BF<sub>4</sub>In (Pnma), (001)-oriented surface | r2SCAN+rVV10 | surface formation energy: 0.2 J m-2
GaSi<sub>3</sub>Ta<sub>5</sub> (Pnma), (010)-oriented surface | r²SCAN | surface formation energy: 2.0 J m-2
SrHgCd2GeS6 (Cc), (100) surface | r²SCAN | surface formation energy: 0.4 J m-2
C<sub>6</sub>KNa<sub>5</sub>O<sub>12</sub> (P-1), (-131)-oriented surface, same facet, different termination | r2SCAN+rVV10 | surface formation energy: 0.5 J m-2
CLa<sub>31</sub>Te<sub>23</sub>Y (P1), (110)-oriented surface | r2SCAN+rVV10 (remark: perhaps lowered by a distortion) | surface formation energy: 0.9 J m-2
Ga<sub>16</sub>Ir<sub>15</sub> (Cmmm), (100)-oriented surface | r²SCAN | surface formation energy: 1.3 J m-2
CrCuO<sub>4</sub> (Cmcm), (010)-oriented surface | r2SCAN+U+rVV10 | surface formation energy: 0.3 J m-2
Mg<sub>2</sub>Ni<sub>3</sub>Pt (P6<sub>3</sub>/mmc), (10-10)-oriented surface | r²SCAN | surface formation energy: 1.8 J m-2
Mg<sub>3</sub>Ni<sub>2</sub> (P4/mbm), (301)-oriented surface, spin-restricted | r²SCAN | surface formation energy: 1.1 J m-2
InS<sub>2</sub>Y (R-3m), (0001)-oriented surface | r2SCAN+rVV10 (remark: may be polar) | surface formation energy: 0.7 J m-2
BaCu<sub>2</sub>Mg<sub>2</sub>P<sub>4</sub>Sr<sub>2</sub> (P-3), (0001)-oriented surface | r²SCAN | surface formation energy: 0.8 J m-2
NaHfPd6 (P4/mmm), (310) surface | r²SCAN | surface formation energy: 1.4 J m-2
BaHfN<sub>2</sub> (P4/nmm), (001)-oriented surface | r2SCAN+rVV10 | surface formation energy: 0.7 J m-2
Cs12Zn5GeSe12 (P1), (011) surface | r2SCAN+rVV10 (remark: perhaps lowered by a distortion) | surface formation energy: 0.3 J m-2
CdGeIn<sub>2</sub>N<sub>4</sub> (I-42m), (001)-oriented surface | r²SCAN (remark: may be polar) | surface formation energy: 1.7 J m-2
Cu<sub>3</sub>Mn<sub>2</sub>O<sub>12</sub>Ta<sub>2</sub> (Pn-3), (110)-oriented surface | r2SCAN+U (remark: may be polar) | surface formation energy: 1.5 J m-2
Ag<sub>2</sub>BeS<sub>4</sub>Si (I-4), (101)-oriented surface | r²SCAN | surface formation energy: 0.5 J m-2
double perovskite CdO<sub>6</sub>Sr<sub>2</sub>W (P2<sub>1</sub>/c), (100)-oriented surface | r2SCAN+rVV10 (remark: perhaps lowered by a distortion) | surface formation energy: 1.2 J m-2
Cd<sub>2</sub>PbTe<sub>4</sub> (I-42m), (105)-oriented surface | r2SCAN+rVV10 | surface formation energy: 0.3 J m-2
C<sub>4</sub>GaPSi<sub>2</sub> (I-42m), (103)-oriented surface | r²SCAN | surface formation energy: 3.0 J m-2
Al<sub>2</sub>Ni<sub>6</sub>Sc<sub>3</sub> (Im-3m), (100)-oriented surface, spin-restricted | r²SCAN | surface formation energy: 2.0 J m-2
Al<sub>2</sub>MgN<sub>4</sub>Si (Pmn2<sub>1</sub>), (120)-oriented surface | r²SCAN | surface formation energy: 2.2 J m-2
AgCsS<sub>3</sub>Zr (P2<sub>1</sub>/m), (011)-oriented surface | r2SCAN+rVV10 | surface formation energy: 0.5 J m-2
AlCa<sub>3</sub>Ge<sub>2</sub> (Pnma), (101)-oriented surface | r²SCAN | surface formation energy: 0.7 J m-2
Al<sub>4</sub>Cu<sub>6</sub>Se<sub>16</sub>Zn<sub>7</sub> (I-43m), (110)-oriented surface | r²SCAN (remark: may be polar) | surface formation energy: 0.5 J m-2
As<sub>2</sub>BeGa<sub>2</sub>Te<sub>2</sub>Zn (P2), (011)-oriented surface | r²SCAN | surface formation energy: 0.5 J m-2
RuSc<sub>6</sub>Te<sub>2</sub> (P-62m), (21-30)-oriented surface | DFT-LDA | surface formation energy: 1.2 J m-2
Sb<sub>9</sub>Te<sub>4</sub> (R-3m), (0001)-oriented surface | optB88-vdW | surface formation energy: 0.3 J m-2
IrTe3 (Im-3), (110) surface | r2SCAN+rVV10 | surface formation energy: 0.1 J m-2
Ba<sub>2</sub>Si<sub>2</sub>Te (Fd-3m), (210)-oriented surface | r²SCAN (remark: perhaps lowered by a distortion) | surface formation energy: 0.3 J m-2
CPbZr<sub>2</sub> MAX phase, (10-11)-oriented surface | r²SCAN | surface formation energy: 1.6 J m-2
BiF<sub>3</sub>In<sub>2</sub>O<sub>3</sub> (P2<sub>1</sub>/c), (010)-oriented surface | r2SCAN+rVV10 | surface formation energy: 0.8 J m-2